* HfO2:(Al,W) in the polar Pca2₁ phase, on 12.5% and 6.25% of cation sites respectively, stress-free, one quasi-random Hf26Al4W2O64 cell, single domain, axis 1 the long one and 3 along the polarization as counted from fluorite: GGA-PBEsol (remark: not checked against measurements) d33 piezoelectric coefficient -3.4 pm/V, d31 piezoelectric coefficient -14.8 pm/V, d32 piezoelectric coefficient -2.9 pm/V, d15 piezoelectric coefficient -14.7 pm/V, d24 piezoelectric coefficient 7.7 pm/V, d33,f (clamped film, along c) -6.20 pm/V
* Hf0.5Zr0.5O2:(Mg,Ta) in the polar Pca2₁ phase, on 6.25% and 12.5% of cation sites respectively, stress-free, one quasi-random Hf13Zr13Ta4Mg2O64 cell, single domain, axis 1 the long one and 3 along the polarization as counted from fluorite: DFT-LDA (remark: not checked against measurements) d33 piezoelectric coefficient -2.8 pm/V, d31 piezoelectric coefficient -2.1 pm/V, d32 piezoelectric coefficient -2.2 pm/V, d15 piezoelectric coefficient -1.9 pm/V, d24 piezoelectric coefficient 8.4 pm/V, d33,f (clamped film, along c) -4.25 pm/V